We ran r2SCAN meta-GGA on ZrBe13 intermetallic (Fm-3c, No. 226) and found that its net magnetic moment is 0.00 μB/atom. When barium metaphosphate (P212121, No. 19) is calculated with r2SCAN meta-GGA, the net magnetic moment is 0.00 μB/atom. When the lutetium gallium carbide LuGaC (Cmcm, No. 63) is calculated with r2SCAN+rVV10, the net magnetic moment is 0.00 μB/atom. We ran DFT (PBE) on MgPt4Al4 (I4/mmm) and found that its net magnetic moment is 0.00 μB/atom.